Compound & Space group & Case & Theory & Remark & Change in rigid work of separation per Ta atom relative to the pure crystal [eV] & Maximum traction under rigid separation (estimated at the r2SCAN peak-traction opening) [GPa] & Estimated change in peak cohesive stress (σ_max − σ_max,pure)/σ_max,pure at the r2SCAN peak-traction opening [%] \\
\hline
tetragonal MoSi2 & I4/mmm & cleavage fracture on a (001) plane decorated with Ta_Mo substitutional defects, C11b-type structure, Ta coverage 2.44 nm⁻² (1 per 4 in-plane primitive cells), neutral supercell, cut across a 1.33 Å interplanar gap, both faces Si-terminated & r2SCAN+rVV10 on r2SCAN geometries & not checked against measurements & -0.07 & 35.8 & -1.5 \\